DFT results

Ge4PdPt3Zr4 (space group Pm) by WC (remark: doubtful: it includes the strain energy of another functional's geometry) -> alloy formation enthalpy from the Pnma parent compounds ZrPtGe and ZrPdGe -3.186 meV atom⁻¹